Relaxed structures from a DFT study of these cases:
- an O vacancy with added N near the interface of amorphous HfO2 on amorphous SiO2 (model 2)
- an O vacancy near the interface of amorphous HfO2 on amorphous SiO2 (model 2)

They can include metastable forms and reference structures, such as a clean host or a free molecule. Learned potentials proposed many of the starting structures, and made any amorphous part.

A periodic cell (Hf40NO149Si35, charge +2, net moment 1 μB), relaxed in r2SCAN:
225
Lattice="11 0 0 0 11 0 0 0 24.807" pbc="T T T"
Hf 7.753 1.742 0.211
O 2.416 9.898 0.35
O 7.332 8.218 0.435
O 4.976 9.487 0.465
Hf 1.466 0.792 0.644
O 8.923 3.194 0.837
O 0.848 7.522 0.764
Hf 8.863 9.479 0.839
Hf 6.696 4.519 1.075
O 5.433 6.184 1.209
O 4.564 3.852 1.403
Hf 10.607 4.202 1.358
Hf 4.612 1.874 1.494
Hf 3.442 5.56 1.579
O 8.252 0.22 1.75
O 0.398 2.243 1.667
O 6.613 2.384 1.768
Hf 5.458 8.101 1.802
O 3.446 7.805 1.919
O 1.609 4.535 2.094
Hf 1.637 8.733 2.056
O 0.661 10.667 2.163
O 9.755 8.624 2.334
O 2.844 1.194 2.459
O 7.47 5.003 2.766
O 10.315 5.554 2.841
O 5.261 0.483 2.898
O 6.596 9.246 3.026
Hf 7.182 0.247 3.415
Hf 0.633 1.34 3.523
O 3.242 5.774 3.596
O 1.145 7.395 3.65
Hf 10.04 7.385 3.811
Hf 1.26 5.239 3.921
O 5.451 7.077 3.963
O 2.355 9.661 4.015
Hf 3.689 0.216 4.178
O 10.995 3.149 4.377
Hf 7.242 5.487 4.602
O 7.566 1.787 4.687
O 8.22 7.291 4.667
O 10.185 0.706 4.819
O 2.033 1.264 4.936
O 4.471 1.897 5.042
Hf 6.432 8.558 5.033
O 7.877 10.08 5.003
O 5.539 4.397 5.061
O 10.637 8.876 5.224
Hf 4.246 5.959 5.332
O 10.864 5.962 5.343
O 4.914 9.975 5.275
O 2.482 4.489 5.45
O 8.199 4.069 5.564
Hf 9.474 2.543 5.679
Hf 1.638 8.846 5.678
Hf 6.179 2.62 5.947
Hf 2.908 2.718 6.113
O 2.943 7.371 6.121
O 6.324 6.658 6.223
Hf 9.454 10.309 6.221
O 2.708 10.208 6.827
O 6.011 0.889 7.049
O 8.842 1.072 7.129
O 6.321 8.961 7.091
Hf 10.908 5.67 7.22
O 4.451 3.074 7.278
O 10.252 3.623 7.371
O 0.179 10.135 7.49
Hf 4.793 10.211 7.504
O 1.774 1.988 7.596
O 4.317 5.635 7.616
O 0.837 7.472 7.719
O 8.901 8.844 7.711
O 7.081 3.302 7.811
O 1.659 4.917 7.945
O 9.113 6.21 7.91
Hf 7.345 7.381 7.861
Hf 2.823 6.745 8.234
Hf 1.678 0.071 8.525
Hf 7.225 1.301 8.71
Hf 5.346 4.174 8.715
O 3.897 8.506 8.731
Hf 0.798 3.236 8.874
O 6.873 5.578 8.916
Hf 10.554 8.648 8.887
O 3.581 0.339 9.014
Hf 8.63 4.404 9.04
O 5.985 10.671 9.187
O 0.387 1.365 9.605
O 10.606 4.762 9.594
O 5.62 2.322 9.676
O 8.804 2.457 9.653
O 6.741 8.025 9.657
O 1.513 9.432 9.896
O 2.639 6.7 10.231
O 10.092 9.989 10.344
O 7.997 0.189 10.351
O 1.972 3.777 10.46
O 5.051 4.961 10.526
O 10.59 7.432 10.518
Hf 4.49 0.992 10.741
Hf 3.365 8.554 10.72
O 8.507 5.392 10.849
Hf 6.701 9.687 10.815
Hf 9.808 0.988 10.852
Hf 6.607 6.368 11.023
O 4.727 9.978 11.259
N 1.636 4.691 11.387
Hf 10.521 5.487 11.516
O 4.695 7.271 11.62
O 2.813 1.395 11.692
O 9.931 3.374 11.943
O 7.668 8.05 11.886
Hf 0.159 9.008 11.86
Hf 3.627 5.474 11.98
O 5.979 1.128 12.095
O 0.384 0.345 12.19
O 2.135 9.025 12.576
O 8.642 1.299 12.722
Si 1.692 1.12 12.836
O 6.64 5.833 12.908
O 0.217 7.087 12.855
O 7.206 10.123 12.959
Si 7.11 0.755 13.129
Si 8.923 2.91 13.112
O 7.407 3.418 13.126
O 4.691 4.144 13.077
O 9.671 9.293 13.108
Si 8.167 8.784 13.245
O 2.629 6.222 13.542
O 1.222 2.462 13.614
Si 6.193 4.453 13.584
O 0.266 4.897 13.701
O 2.378 0.192 13.975
Si 1.111 6.297 13.994
Si 2.373 9.596 14.13
O 9.736 2.979 14.514
Si 0.299 3.446 14.485
O 7.826 8.031 14.597
O 6.892 1.109 14.659
O 3.74 9.026 14.726
O 1.127 9.223 15.109
O 6.293 4.473 15.188
O 0.956 6.718 15.54
O 5.952 9.932 15.812
Si 6.112 0.523 15.947
O 0.873 3.802 15.931
O 8.491 5.841 15.909
O 4.629 1.167 16.046
Si 8.469 7.479 15.986
O 9.896 8.182 16.125
Si 4.638 9.008 16.066
Si 0.5 8.147 16.168
Si 7.3 4.818 16.394
O 5.115 7.503 16.357
O 2.668 2.445 17.143
O 7.832 3.449 17.059
O 6.963 0.962 17.246
O 7.545 7.892 17.245
O 3.823 9.553 17.347
Si 4.136 1.893 17.421
Si 1.404 3.395 17.4
O 6.434 5.551 17.542
Si 6.141 7.121 17.56
O 0.94 8.357 17.702
O 5.314 2.938 17.818
Si 6.871 2.453 17.901
O 0.145 2.695 18.157
O 1.934 4.591 18.374
O 4.066 0.836 18.639
Si 3.626 10.3 18.775
O 5.517 7.528 18.95
Si 0.854 9.179 19.111
O 10.536 10.119 19.2
O 2.08 10.207 19.166
O 7.337 2.37 19.427
O 9.588 4.393 19.545
Si 10.607 3.115 19.63
Si 2.103 4.489 20.001
O 4.49 9.666 19.973
O 8.183 10.969 20.225
Si 5.209 8.28 20.321
O 9.787 1.942 20.352
O 3.552 3.918 20.441
O 0.877 8.223 20.42
Si 9.516 10.075 20.446
Si 8.218 1.552 20.483
O 0.921 3.486 20.512
O 7.876 6.302 20.514
O 9.086 8.545 20.551
O 1.907 5.916 20.687
Si 9.107 5.285 20.81
O 6.562 8.575 21.137
O 4.323 7.287 21.216
O 10.357 6.166 21.261
Si 0.788 6.884 21.326
Si 7.926 7.738 21.276
O 6.019 4.061 21.533
Si 4.427 3.924 21.799
O 10.2 10.527 21.844
O 7.627 1.949 21.95
O 8.601 4.345 22.033
Si 7.275 3.496 22.373
O 4.246 2.427 22.467
O 4.017 5.216 22.709
Si 4.395 6.818 22.758
O 1.052 7.118 22.901
O 8.289 7.582 22.856
O 3.927 10.71 23.131
O 5.885 6.86 23.381
Si 10.169 10.732 23.426
Si 4.279 1.241 23.544
O 3.603 8.032 23.54
O 0.315 0.771 23.876
O 8.709 0.218 24.042
O 6.927 3.376 23.954
Si 7.339 7.048 24.052
Si 3.738 9.487 24.24
O 10.286 9.371 24.314
Si 1.082 6.44 24.381
O 5.593 1.216 24.536
O 0.014 5.22 24.569
O 3.186 1.67 24.714
O 2.554 5.83 24.686
O 7.842 5.73 24.778

A periodic cell (Hf40NO149Si35, charge -2, net moment 1 μB), relaxed in r2SCAN:
225
Lattice="11 0 0 0 11 0 0 0 24.807" pbc="T T T"
Hf 7.694 1.775 0.432
O 4.969 9.351 0.425
O 7.276 8.014 0.499
O 2.43 9.921 0.458
Hf 1.369 0.748 0.674
O 0.713 7.743 0.687
O 8.763 3.307 1.03
Hf 6.506 4.541 0.984
O 5.242 6.214 1.07
O 4.378 3.928 1.278
Hf 8.568 9.296 1.395
Hf 4.455 1.952 1.548
Hf 10.512 4.23 1.476
O 0.278 2.231 1.625
Hf 3.28 5.609 1.614
O 8.058 0.237 1.842
O 6.395 2.559 1.859
Hf 5.394 8.02 1.859
O 3.355 7.789 1.967
O 1.52 4.516 2.136
Hf 1.522 8.724 2.18
O 0.654 10.684 2.251
O 7.321 5.292 2.533
O 9.945 8.585 2.538
O 2.719 1.308 2.553
O 5.084 0.393 2.724
O 6.886 9.111 2.833
O 10.218 5.477 3.009
Hf 0.663 1.416 3.539
O 1.159 7.217 3.517
Hf 6.905 0.146 3.593
O 3.241 5.64 3.666
O 5.413 7.121 3.92
Hf 1.256 5.141 4.04
Hf 10.137 7.305 4.04
O 2.35 9.614 4.14
Hf 3.659 0.201 4.213
O 0.028 3.217 4.374
Hf 7.144 5.467 4.437
O 8.245 7.173 4.594
O 7.511 1.672 4.704
O 10.219 0.779 4.79
O 5.464 4.365 4.936
O 5.297 10.173 4.906
O 2.001 1.296 5.006
O 7.992 10.002 4.964
O 4.47 1.857 5.058
Hf 6.561 8.46 5.091
O 8.065 3.985 5.3
O 10.757 8.869 5.311
Hf 4.268 5.974 5.414
O 0.024 6.005 5.503
O 2.43 4.493 5.649
Hf 9.44 2.594 5.664
Hf 6.19 2.682 5.943
Hf 1.715 8.98 5.974
O 6.324 6.544 6.106
Hf 2.913 2.688 6.222
O 3.074 7.494 6.187
Hf 9.525 10.363 6.166
O 2.919 10.43 6.766
O 6.077 0.914 7.055
O 8.949 1.11 7.104
O 6.05 8.841 7.062
O 4.549 3.143 7.244
O 9.975 3.877 7.167
Hf 0.091 5.6 7.427
O 0.389 10.142 7.483
O 4.399 5.716 7.625
Hf 4.864 10.335 7.587
O 7.175 3.268 7.727
Hf 7.469 7.418 7.7
O 8.879 9.103 7.66
O 1.812 2.149 7.754
O 1.039 7.586 7.751
O 9.449 6.623 8.028
O 1.866 5.087 8.259
Hf 3.005 6.894 8.348
Hf 1.706 0.255 8.689
Hf 7.337 1.259 8.719
Hf 5.344 4.176 8.801
O 7.029 5.563 8.766
Hf 10.489 8.589 8.757
O 3.891 8.706 8.814
Hf 8.718 4.305 8.934
O 3.635 0.573 9.067
O 6.101 10.626 9.144
O 10.7 4.646 9.433
O 7.114 8.104 9.52
O 8.864 2.437 9.645
Hf 1.539 3.482 9.562
O 5.938 2.387 9.723
O 0.564 1.571 9.803
O 3.578 3.454 9.936
O 1.699 9.648 10.104
O 10.25 10.052 10.198
O 8.052 0.18 10.419
O 2.937 6.822 10.405
O 10.768 7.46 10.425
O 5.178 5.377 10.452
Hf 4.444 1.439 10.797
O 8.631 5.369 10.752
Hf 3.51 8.771 10.849
Hf 6.572 9.617 10.81
Hf 9.863 1.025 10.863
Hf 6.84 6.482 10.888
O 4.623 10.408 11.233
N 1.498 4.527 11.282
O 5.331 8.011 11.312
Hf 10.694 5.431 11.396
Hf 3.434 5.089 11.625
Hf 0.269 9.018 11.724
O 2.724 1.669 11.815
O 7.951 8.097 11.814
O 9.98 3.385 11.96
O 5.948 1.331 12.18
O 0.377 0.453 12.271
O 8.646 1.372 12.738
O 2.153 9.047 12.663
O 4.744 3.957 12.753
O 6.525 5.928 12.791
O 0.358 7.085 12.764
Si 1.653 1.234 12.933
O 7.237 10.162 12.9
Si 7.115 0.799 13.069
Si 8.937 2.983 13.1
O 7.458 3.56 13.105
Si 8.32 8.891 13.145
O 9.821 9.413 13.058
O 2.799 6.058 13.31
Si 6.126 4.499 13.376
O 0.333 4.963 13.823
Si 1.316 6.294 13.84
O 1.19 2.471 13.882
O 2.406 0.26 14.007
Si 2.321 9.676 14.171
O 9.685 3.091 14.543
O 7.94 8.171 14.528
O 6.909 1.083 14.637
Si 0.247 3.541 14.597
O 3.677 9.034 14.741
O 6.062 4.516 15.013
O 1.089 9.373 15.205
O 1.316 6.854 15.383
O 8.339 5.792 15.669
Si 8.483 7.412 15.84
O 5.917 9.91 15.788
Si 6.087 0.501 15.877
O 4.601 1.152 16.011
Si 4.607 8.993 16.037
O 0.703 3.872 16.11
O 9.996 7.878 16.051
Si 0.584 8.111 16.105
Si 7.14 4.792 16.166
O 5.105 7.495 16.315
O 7.701 3.412 16.797
O 2.662 2.515 17.093
O 7.582 7.813 17.139
O 6.916 0.916 17.203
O 3.79 9.518 17.329
Si 4.099 1.881 17.376
O 6.387 5.506 17.413
Si 1.36 3.373 17.48
Si 6.159 7.086 17.478
O 0.899 8.325 17.688
Si 6.86 2.438 17.772
O 5.29 2.894 17.814
O 0.199 2.551 18.282
O 1.871 4.541 18.502
O 3.947 0.823 18.588
Si 3.597 10.265 18.747
O 5.544 7.475 18.887
Si 0.816 9.111 19.117
O 7.493 2.402 19.23
O 2.079 10.096 19.208
O 10.546 10.105 19.287
O 9.612 4.307 19.553
Si 10.601 3.012 19.722
O 4.546 9.66 19.891
Si 2.047 4.433 20.125
O 8.146 10.927 20.107
Si 5.201 8.241 20.251
Si 8.153 1.51 20.391
O 9.745 1.869 20.45
O 0.808 8.116 20.39
O 9.029 8.466 20.439
O 3.512 3.903 20.539
O 7.833 6.201 20.506
Si 9.441 10.013 20.473
O 0.889 3.401 20.636
Si 9.051 5.17 20.815
O 1.833 5.847 20.826
O 4.247 7.307 21.145
O 6.553 8.517 21.058
Si 7.902 7.662 21.234
O 10.274 6.083 21.276
Si 0.683 6.837 21.372
O 5.962 4.119 21.614
O 7.34 1.891 21.72
Si 4.384 3.96 21.906
O 8.559 4.172 21.986
O 9.947 10.372 21.958
Si 7.197 3.38 22.371
O 4.202 2.468 22.576
Si 4.301 6.905 22.725
O 3.958 5.29 22.756
O 8.246 7.565 22.81
O 0.858 7.159 22.926
O 3.867 10.727 23.185
O 5.792 7.074 23.279
O 3.442 8.083 23.47
Si 9.889 10.847 23.513
Si 4.199 1.251 23.64
O 8.752 0.951 23.799
O 0.328 0.49 23.872
O 6.872 3.215 23.937
Si 7.244 7.045 23.983
Si 3.682 9.479 24.288
Si 0.901 6.54 24.444
O 7.595 5.589 24.476
O 9.544 9.647 24.546
O 5.468 1.203 24.666
O 3.052 1.691 24.744
O 10.802 5.362 24.712
O 2.349 5.89 24.722

A periodic cell (Hf40NO149Si35, charge -1), relaxed in r2SCAN:
225
Lattice="11 0 0 0 11 0 0 0 24.807" pbc="T T T"
Hf 7.713 1.792 0.345
O 4.966 9.38 0.433
O 7.249 8.022 0.498
O 2.431 9.911 0.456
Hf 1.393 0.742 0.675
O 0.72 7.722 0.696
O 8.719 3.352 1.044
Hf 6.598 4.519 1.092
O 5.287 6.177 1.125
Hf 8.586 9.285 1.327
O 4.479 3.868 1.412
Hf 10.52 4.229 1.488
Hf 4.498 1.89 1.612
O 0.28 2.23 1.617
Hf 3.327 5.569 1.634
O 8.191 0.251 1.752
Hf 5.392 8.028 1.839
O 6.485 2.386 1.963
O 3.361 7.769 1.953
O 1.53 4.514 2.152
Hf 1.541 8.718 2.172
O 0.638 10.672 2.228
O 9.875 8.539 2.523
O 2.735 1.259 2.567
O 7.358 5.328 2.642
O 6.833 9.216 2.831
O 5.113 0.353 2.873
O 10.214 5.499 3.008
Hf 7.048 0.339 3.418
Hf 0.653 1.41 3.527
O 1.14 7.243 3.547
O 3.242 5.664 3.675
O 5.398 7.216 3.899
Hf 1.245 5.169 4.039
Hf 10.114 7.316 4.057
O 2.295 9.639 4.141
Hf 3.61 0.206 4.295
O 0.012 3.221 4.35
Hf 7.171 5.539 4.543
O 7.537 1.784 4.69
O 10.188 0.782 4.751
O 8.239 7.307 4.819
O 7.906 10.129 4.918
O 1.972 1.335 5.02
O 5.498 4.438 4.978
Hf 6.463 8.595 5.01
O 4.449 1.899 5.062
O 5.026 10.04 5.185
O 10.739 8.906 5.262
O 8.117 4.081 5.367
Hf 4.24 6.01 5.43
O 10.99 6.004 5.505
Hf 9.441 2.614 5.657
O 2.412 4.542 5.66
Hf 6.171 2.694 5.963
Hf 1.676 8.99 5.976
O 6.253 6.671 6.121
Hf 9.497 10.378 6.134
Hf 2.894 2.73 6.23
O 3.07 7.523 6.188
O 2.856 10.45 6.796
O 6.058 0.925 7.033
O 6.333 8.926 7.024
O 8.935 1.098 7.086
O 4.535 3.161 7.247
O 10.018 3.829 7.181
Hf 0.092 5.566 7.427
O 8.924 8.987 7.543
O 0.352 10.151 7.458
Hf 4.884 10.282 7.514
O 4.382 5.714 7.619
O 7.169 3.268 7.726
Hf 7.489 7.368 7.745
O 1.021 7.578 7.729
O 1.817 2.163 7.757
O 9.416 6.526 8.036
O 1.863 5.077 8.271
Hf 2.989 6.888 8.345
Hf 1.727 0.25 8.648
Hf 7.328 1.252 8.708
O 7.011 5.561 8.746
Hf 5.327 4.168 8.817
Hf 10.504 8.596 8.753
O 3.951 8.685 8.753
Hf 8.721 4.303 8.941
O 3.656 0.556 9.04
O 6.124 10.586 9.088
O 10.701 4.627 9.446
O 7.17 8.077 9.509
O 8.86 2.426 9.631
Hf 1.532 3.465 9.58
O 5.933 2.376 9.71
O 0.56 1.557 9.788
O 3.58 3.445 9.934
O 1.696 9.607 10.029
O 10.241 10.039 10.181
O 8.048 0.171 10.398
O 2.943 6.832 10.391
O 10.766 7.451 10.411
O 5.178 5.369 10.46
O 8.616 5.359 10.748
Hf 9.863 1.02 10.85
Hf 4.435 1.436 10.784
Hf 3.514 8.783 10.809
Hf 6.579 9.621 10.787
Hf 6.833 6.47 10.923
O 4.641 10.404 11.203
N 1.503 4.53 11.286
O 5.335 8.009 11.26
Hf 10.697 5.419 11.407
Hf 3.434 5.094 11.638
Hf 0.266 9.008 11.721
O 2.705 1.655 11.784
O 7.931 8.092 11.813
O 9.974 3.378 11.947
O 0.377 0.424 12.249
O 5.937 1.333 12.166
O 2.168 9.051 12.625
O 8.635 1.369 12.721
O 4.733 3.954 12.76
O 6.505 5.925 12.809
O 0.36 7.085 12.758
Si 1.646 1.218 12.916
O 7.227 10.164 12.879
O 9.811 9.402 13.037
Si 7.102 0.8 13.061
Si 8.928 2.978 13.09
O 7.45 3.561 13.091
Si 8.307 8.892 13.142
O 2.796 6.065 13.308
Si 6.116 4.487 13.391
O 0.329 4.955 13.8
Si 1.311 6.289 13.841
O 1.174 2.457 13.854
O 2.41 0.249 13.985
Si 2.332 9.664 14.149
O 9.677 3.088 14.529
O 7.931 8.174 14.523
O 6.898 1.079 14.627
Si 0.242 3.53 14.581
O 3.683 9.023 14.729
O 6.062 4.499 15.023
O 1.092 9.351 15.171
O 1.308 6.836 15.383
O 8.332 5.793 15.662
Si 8.48 7.413 15.835
O 5.915 9.906 15.782
Si 6.081 0.497 15.873
O 4.593 1.143 16.004
O 9.995 7.88 16.031
Si 4.605 8.988 16.034
O 0.709 3.862 16.087
Si 0.583 8.105 16.094
Si 7.141 4.79 16.175
O 5.105 7.492 16.322
O 7.702 3.412 16.811
O 2.642 2.484 17.088
O 7.587 7.816 17.136
O 6.911 0.917 17.196
O 3.784 9.512 17.323
Si 4.088 1.87 17.369
O 6.389 5.509 17.419
Si 1.35 3.36 17.466
Si 6.165 7.09 17.483
O 0.899 8.32 17.676
Si 6.846 2.436 17.771
O 5.275 2.892 17.8
O 0.172 2.56 18.265
O 1.873 4.524 18.486
O 3.951 0.813 18.586
Si 3.59 10.258 18.744
O 5.568 7.485 18.899
Si 0.811 9.101 19.107
O 7.458 2.394 19.24
O 2.07 10.092 19.201
O 10.528 10.084 19.263
O 9.595 4.314 19.553
Si 10.582 3.017 19.708
O 4.531 9.652 19.897
Si 2.038 4.419 20.108
O 8.137 10.925 20.128
Si 5.2 8.241 20.259
Si 8.138 1.511 20.394
O 9.727 1.876 20.442
O 0.803 8.114 20.391
O 3.494 3.873 20.542
O 7.828 6.21 20.509
O 9.021 8.47 20.476
Si 9.443 10.013 20.463
O 0.873 3.399 20.622
Si 9.047 5.181 20.814
O 1.832 5.84 20.799
O 4.252 7.294 21.148
O 6.537 8.517 21.097
O 10.274 6.084 21.289
Si 7.889 7.662 21.252
Si 0.691 6.827 21.366
O 5.942 4.132 21.611
O 7.335 1.901 21.734
Si 4.365 3.956 21.904
O 9.995 10.388 21.931
O 8.544 4.195 21.995
Si 7.181 3.4 22.359
O 4.213 2.474 22.606
Si 4.293 6.886 22.722
O 3.919 5.28 22.75
O 8.229 7.528 22.832
O 0.897 7.124 22.928
O 3.881 10.744 23.2
O 5.779 7 23.311
O 3.46 8.084 23.472
Si 9.947 10.842 23.482
Si 4.228 1.26 23.665
O 8.819 0.96 23.781
O 0.38 0.481 23.86
O 6.868 3.241 23.936
Si 7.232 7.012 24.004
Si 3.686 9.484 24.281
Si 0.934 6.52 24.451
O 9.58 9.631 24.5
O 7.623 5.593 24.575
O 5.513 1.204 24.687
O 10.839 5.335 24.721
O 3.103 1.686 24.798
O 2.385 5.878 24.758

A periodic cell (Hf40NO149Si35, net moment 1 μB), relaxed in r2SCAN:
225
Lattice="11 0 0 0 11 0 0 0 24.807" pbc="T T T"
O 3.114 1.684 0.004
Hf 7.713 1.785 0.321
O 4.96 9.394 0.438
O 7.245 8.041 0.493
O 2.425 9.905 0.455
Hf 1.398 0.74 0.675
O 0.729 7.694 0.702
O 8.711 3.35 1.046
Hf 6.629 4.522 1.094
O 5.311 6.177 1.143
Hf 8.606 9.287 1.305
O 4.523 3.855 1.431
Hf 10.524 4.217 1.477
Hf 4.508 1.876 1.618
O 0.279 2.225 1.629
Hf 3.353 5.559 1.628
O 8.221 0.244 1.727
Hf 5.397 8.042 1.834
O 6.51 2.304 2
O 3.365 7.764 1.953
O 1.542 4.506 2.153
Hf 1.542 8.709 2.16
O 0.644 10.669 2.232
O 9.884 8.535 2.514
O 2.737 1.262 2.577
O 7.373 5.297 2.672
O 6.828 9.236 2.836
O 5.105 0.326 2.886
O 10.231 5.496 2.999
Hf 7.057 0.382 3.368
Hf 0.656 1.402 3.53
O 1.143 7.253 3.577
O 3.25 5.67 3.668
O 5.401 7.222 3.907
Hf 1.25 5.174 4.025
Hf 10.105 7.312 4.04
O 2.285 9.642 4.152
Hf 3.606 0.201 4.295
O 0.013 3.213 4.37
Hf 7.177 5.543 4.564
O 7.547 1.8 4.693
O 10.189 0.777 4.765
O 8.235 7.316 4.826
O 7.883 10.159 4.915
O 1.974 1.324 5.035
O 5.5 4.441 5.003
Hf 6.456 8.618 5.005
O 4.453 1.9 5.06
O 4.974 10.017 5.232
O 10.715 8.896 5.269
O 8.126 4.094 5.41
Hf 4.241 6.02 5.413
O 10.973 5.99 5.501
O 2.42 4.541 5.647
Hf 9.442 2.609 5.661
Hf 6.173 2.688 5.962
Hf 1.655 8.973 5.957
O 6.244 6.685 6.133
Hf 9.471 10.376 6.125
Hf 2.9 2.735 6.215
O 3.042 7.502 6.202
O 2.819 10.414 6.844
O 6.046 0.92 7.042
O 6.335 8.943 7.034
O 8.921 1.096 7.098
O 10.025 3.811 7.227
O 4.529 3.151 7.255
Hf 0.075 5.577 7.408
O 8.909 8.97 7.544
O 0.326 10.128 7.465
Hf 4.868 10.273 7.517
O 4.378 5.707 7.63
O 7.157 3.271 7.746
Hf 7.468 7.373 7.746
O 1.829 2.159 7.766
O 0.996 7.55 7.754
O 9.392 6.5 8.044
O 1.844 5.031 8.248
Hf 2.977 6.871 8.339
Hf 1.716 0.201 8.644
Hf 7.307 1.252 8.711
Hf 10.479 8.59 8.75
Hf 5.327 4.168 8.806
O 7.009 5.558 8.771
O 3.942 8.646 8.776
Hf 8.722 4.302 8.93
O 3.635 0.549 9.045
O 6.084 10.601 9.114
Hf 1.51 3.406 9.486
O 10.72 4.653 9.497
O 7.143 8.086 9.516
O 8.841 2.436 9.648
O 5.892 2.372 9.709
O 0.536 1.55 9.759
O 3.532 3.488 9.944
O 1.691 9.587 10.032
O 10.239 10.04 10.177
O 8.039 0.159 10.387
O 2.908 6.765 10.398
O 10.716 7.452 10.431
O 5.185 5.359 10.474
Hf 9.845 1.006 10.838
Hf 4.421 1.4 10.777
O 8.61 5.378 10.768
Hf 3.494 8.739 10.829
Hf 6.556 9.626 10.8
Hf 6.819 6.488 10.929
O 4.594 10.379 11.219
N 1.469 4.525 11.309
O 5.318 7.992 11.277
Hf 10.574 5.485 11.425
Hf 3.504 5.062 11.647
Hf 0.253 9.024 11.732
O 2.685 1.702 11.764
O 7.924 8.097 11.818
O 9.976 3.409 11.951
O 5.94 1.306 12.139
O 0.382 0.414 12.226
O 2.16 9.03 12.628
O 8.638 1.372 12.706
O 4.755 3.957 12.789
O 6.508 5.929 12.814
O 0.336 7.092 12.761
Si 1.646 1.213 12.9
O 7.221 10.165 12.882
O 9.799 9.418 13.036
Si 7.102 0.803 13.058
Si 8.938 2.976 13.091
O 7.461 3.563 13.082
Si 8.298 8.895 13.151
O 2.787 6.05 13.275
Si 6.146 4.494 13.419
O 0.346 4.942 13.749
O 1.172 2.458 13.826
Si 1.31 6.294 13.826
O 2.425 0.243 13.949
Si 2.345 9.659 14.149
O 9.687 3.087 14.528
O 7.933 8.165 14.524
O 6.897 1.103 14.616
Si 0.25 3.532 14.572
O 3.698 9.021 14.719
O 6.092 4.504 15.041
O 1.107 9.357 15.17
O 1.309 6.837 15.363
O 8.354 5.797 15.674
Si 8.492 7.42 15.845
O 5.927 9.919 15.759
Si 6.083 0.51 15.867
O 4.594 1.151 15.991
O 10.007 7.894 16.017
Si 4.623 8.996 16.029
O 0.73 3.886 16.063
Si 0.595 8.109 16.093
Si 7.166 4.798 16.202
O 5.128 7.502 16.318
O 7.72 3.418 16.831
O 2.641 2.491 17.066
O 7.602 7.829 17.142
O 6.915 0.927 17.187
O 3.802 9.525 17.314
Si 4.088 1.88 17.358
O 6.406 5.523 17.434
Si 1.357 3.375 17.452
Si 6.178 7.105 17.491
O 0.912 8.312 17.672
Si 6.846 2.441 17.777
O 5.277 2.902 17.783
O 0.164 2.587 18.238
O 1.888 4.534 18.47
O 3.95 0.826 18.575
Si 3.599 10.269 18.737
O 5.576 7.506 18.9
Si 0.821 9.101 19.104
O 2.078 10.093 19.188
O 7.438 2.391 19.251
O 10.535 10.082 19.251
O 9.588 4.326 19.547
Si 10.58 3.031 19.689
O 4.54 9.671 19.894
Si 2.045 4.424 20.094
O 8.145 10.929 20.133
Si 5.207 8.261 20.261
Si 8.142 1.515 20.396
O 9.729 1.885 20.422
O 0.812 8.12 20.392
O 3.497 3.872 20.533
O 7.829 6.221 20.51
O 9.029 8.476 20.479
Si 9.454 10.018 20.456
O 0.874 3.406 20.599
Si 9.05 5.193 20.813
O 1.84 5.843 20.787
O 4.258 7.31 21.147
O 6.542 8.53 21.105
O 10.28 6.091 21.287
Si 7.893 7.673 21.253
Si 0.7 6.828 21.36
O 5.943 4.132 21.609
O 7.351 1.908 21.745
Si 4.364 3.96 21.895
O 10.018 10.395 21.92
O 8.546 4.21 21.998
Si 7.186 3.41 22.355
O 4.21 2.482 22.61
O 3.917 5.286 22.738
Si 4.298 6.889 22.716
O 8.233 7.536 22.834
O 0.915 7.112 22.927
O 3.88 10.75 23.204
O 5.782 6.987 23.317
O 3.469 8.084 23.476
Si 9.967 10.84 23.471
Si 4.231 1.267 23.663
O 8.829 0.946 23.78
O 0.391 0.493 23.859
O 6.875 3.258 23.939
Si 7.237 7.021 24.003
Si 3.684 9.487 24.277
Si 0.952 6.501 24.443
O 9.613 9.622 24.49
O 7.646 5.616 24.602
O 5.522 1.213 24.683
O 10.86 5.312 24.711
O 2.405 5.864 24.76
